crystal; space group; functional; Hill-averaged shear modulus G_H [GPa]; Hill-averaged Young's modulus [GPa]; highest Gamma-point phonon wavenumber of the calculated cell [cm^-1]; configurational energy (P-1 ordering taken as zero) [meV/atom]; Poisson's ratio (Hill); speed of sound (longitudinal, polycrystalline) [km/s]
La2FeCoO6 (lanthanum iron cobalt oxide); C2/m; PET-OMat-S (machine-learned potential); 60.80; 156.1; 644.0; 9.988; 0.284; 5.447